First-principles data

Ru₃Ge₄As₃(110) surface (Im3̄m); r²SCAN (remark: on (110), next to Ru); energy of H2's fragments side by side in r2SCAN: -0.25 eV
Co₂IrP₃I₅F₉(001) surface (C2); r²SCAN (remark: on (001), next to I and Ir); energy of H2's fragments side by side in r2SCAN: 0.43 eV
Hf3Hg2C2 (R-3m), (0001) surface; r²SCAN (remark: on (0001), next to Hf); energy of H2's fragments side by side in r2SCAN: -0.58 eV
K₂CaSnO₄(311̄) surface (C2/m); r²SCAN (remark: on (31−1), next to O and Sn); energy of H2's fragments side by side in r2SCAN: -0.54 eV
Ni2Al2Si (P-3m1), (01-11) surface; r²SCAN (remark: on (01−11), next to Al and Ni); energy of H2's fragments side by side in r2SCAN: -0.17 eV
In₂Ta₃S₆(0001) surface (R32); r²SCAN (remark: on (0001), next to In); energy of H2's fragments side by side in r2SCAN: 0.92 eV
Sc₃ZrAs₄(100) surface (Pm3̄m); r²SCAN (remark: on the ScAs side of (100), next to As and Sc); energy of H2's fragments side by side in r2SCAN: 1.89 eV
B3 aluminum phosphide(110) surface; r²SCAN (remark: on (110), next to Al and P); energy of H2's fragments side by side in r2SCAN: -0.45 eV
ScGa₂O₂(0001) surface (R3̄m); r²SCAN (remark: on (0001), next to Ga); energy of H2's fragments side by side in r2SCAN: 0.81 eV
C40 tantalum disilicide(0001) surface; r²SCAN (remark: on (0001), next to Si and Ta); energy of H2's fragments side by side in r2SCAN: -0.67 eV
Mg₁₈Ni₈CdInSb₈Te₁₂(001) surface (Pm); r²SCAN (remark: on the second side of (001), next to Cd, In and Ni); energy of H2's fragments side by side in r2SCAN: -0.27 eV
Th₅InAs₄(101̄10) surface (R3̄m); r²SCAN (remark: on (1 0 −1 10), next to In and Th); energy of H2's fragments side by side in r2SCAN: -0.96 eV
FePt₂Zn(112) surface (I4/mmm); r²SCAN (remark: on (112), next to Pt); energy of H2's fragments side by side in r2SCAN: -0.67 eV
Co4GeP3 (P21/m), (001) surface; r²SCAN (remark: on (001), next to Co and P); energy of H2's fragments side by side in r2SCAN: -0.50 eV
NbCu₂Au₁₅In₂(321̄) surface (C2/m); r²SCAN (remark: on (32−1), next to Au and Nb); energy of H2's fragments side by side in r2SCAN: -0.50 eV
Fe₂OsAlGe₂(001) surface (I4mm); r²SCAN (remark: on the first side of (001), next to Ge); energy of H2's fragments side by side in r2SCAN: -0.92 eV
BiCoS(100) surface (P2₁3); r²SCAN (remark: on (100), next to Bi and Co); energy of H2's fragments side by side in r2SCAN: 0.21 eV